DFT results

When an In dangling bond (backed by two P and one O) with Si in place of the In near the interface of Al2O3 on In-terminated InP(001) (depth 0.3 Å in InP from interface 2, between its lower cation-terminated (001) face and Al2O3) is calculated with r2SCAN meta-GGA (remark: one site in one model; a metastable level in HSE06; a nearby site is lower; a lower state of another sort isn't counted; the same calculation in HSE06 missed its lab check), the transition level above valence band of InP (0/-1) is 0.95 eV.